First-principles data

Compound; System; Method; Remark; Surface reaction energy ΔE, each adsorbate in its own cell [eV]
oxygen-assisted abstraction HCOOH* + O* → HCOO* + OH* on Mo(110) precovered with 6.2 O per nm²; slab cell with a surface area of 1.12 nm²; optB88-vdW//rev-vdW-DF2; not checked against measurements; -0.37